First-principles data

Within r2SCAN, Hf3Ge2 (P4/mbm) is found to have an incompressibility of 143 GPa.
Within r2SCAN, SrCuAu4Sn2 (R-3m) is found to have a width of the hyperbolic region of 0.30 eV and a mean imaginary dielectric constant ε₂ due to interband transitions at wavelengths of 800 to 2500 nm of 39.
ScIn2Se4 (R-3m) was studied in r²SCAN+rVV10, where its interband ε2 at 3 eV equals 4.3 and its interband ε2 at 5 eV equals 8.5.
Within r²SCAN+SOC, LiH2PO3 (Pna21) is found to have a valence-band spin splitting Δv of 0.00 meV and a spin splitting ΔCB of 0.00 meV.
Within r2SCAN, K2LuIrO6 (Fm-3m) is found to have an electron occupation of the 5d subshell per iridium atom of 5.8, a centroid of the occupied Ir 5d PDOS (EF = 0) of -5.85 eV, an electron occupation of the 2p subshell per oxygen atom of 4.9 and a centroid of the occupied O 2p PDOS (EF = 0) of -2.82 eV.
Within r2SCAN, CoGaV3Se8 (R3m) is found to have a mh* (ab plane) of 1.6 mₑ and an effective mass of holes in the c direction of 7.8 mₑ.
SrPt2In2 (I4/mmm) was studied in r2SCAN, where its electron occupation of the 5d subshell per platinum atom equals 9.2, its centroid of the occupied Pt 5d PDOS (EF = 0) equals -3.20 eV, its electron occupation of the 5s subshell per indium atom equals 1.2, its centroid of the occupied In 5s PDOS (EF = 0) equals -5.91 eV, its electron occupation of the 5p subshell per indium atom equals 2.1 and its centroid of the occupied In 5p PDOS (EF = 0) equals -3.52 eV.
TiPt3Al2 (Pmmm) was studied in r2SCAN, where its C44 equals 79.2 GPa, its C55 equals 99.2 GPa and its C66 equals 88.3 GPa.
Within r2SCAN, RbLiU2S5 (I4/mcm) is found to have a V/N of 23 A^3/atom.
Sr(OH)I·4H2O (P-1) was studied in r²SCAN+rVV10 shifted to the HSE06 gap, where its 589 nm refractive index along an indicatrix axis inclined at 44° to a equals 1.69, its n(589 nm, E nearly ⊥ ac) equals 1.69 and its n (λ = 589 nm, E at 41° to c) equals 1.71.
YPt4GaAl2 (R-3m) was studied in r2SCAN, where its width of the hyperbolic region equals 0.00 eV and its mean imaginary dielectric constant ε₂ due to interband transitions at wavelengths of 800 to 2500 nm equals 36.
Within r2SCAN, Ca2Zn4SnGe3 (P-4m2) is found to have a Fermi-level density of states of 0.15 per eV per atom.
Ga4SnS7 (Pmn21) was studied in r²SCAN shifted to the HSE06 gap, where its n∞ equals 2.37, its clamped-ion dielectric permittivity ε(∞) equals 5.60, its refractive index at a wavelength of 589 nm equals 2.49, its optical anisotropy Δn in the long-wavelength limit equals 0.035, its optical birefringence at 589 nm equals 0.051 and its Abbe number (νd) equals 15.
Within r2SCAN, Ca3Cu5Ga6 (Pmmn) is found to have a worst-axis ρ0λ of 31.0 ×10⁻¹⁶ Ω m².
Within r2SCAN, LaZrIr2Zn (I-4m2) is found to have a reflectance trough wavelength of 720 nm and a dip reflectance of 49 %.
Rb5Co2O4 (P-1) was studied in r2SCAN, where its net magnetization equals 0.0 μB/atom.
WO3 (Pbcm) was studied in r2SCAN, where its incompressibility equals 161 GPa. As measured, WO3 (P21/c) has a bulk modulus of 27 GPa.
Within r2SCAN, Ba3Ag2Zn3 (Cmcm) is found to have a formation enthalpy of -0.2 eV per atom.
Within r²SCAN+rVV10, SrLa2AlO (P4/mmm) is found to have a ⟨q_Bader⟩(Sr) of 1.20 e, a ⟨q_Bader⟩(La) of 1.12 e, a ⟨q_Bader⟩(Al) of -1.95 e and a ⟨q_Bader⟩(O) of -1.48 e.
2H-LiNbS2 (P63/mmc) was studied in HSE06, where its calculated minimum direct band gap equals 1.95 eV and its calculated band gap including spin-orbit coupling equals 1.14 eV.
Within r²SCAN+rVV10, Na6ZnBr6Cl2 (Fm-3m) is found to have a formation enthalpy of -1.7 eV per atom.
ZnFeP2O7 (P-1) was studied in r²SCAN+U, where its V/N equals 12 A^3/atom.
LiBaF4 (P-1) was studied in r2SCAN, where its magnetisation μ0M equals 0.13 T.
C5H12F5N2P (Cc) was studied in r²SCAN+rVV10, where its electron effective mass me* at 7° to [101] equals 2.5 mₑ and its electron effective mass me* at 23° to [10−1] equals 7.7 mₑ.